First-principles data

Formula  Space group  Method  Remark  Mixing energy relative to Cr2CoGe and Mn2CoGe in the F-43m structure [meV/atom]
Co4 Cr1 Ge4 Mn7  P-43m, No. 215  MS-PBEl  doubtful: it includes the strain energy of another functional's geometry  -26.64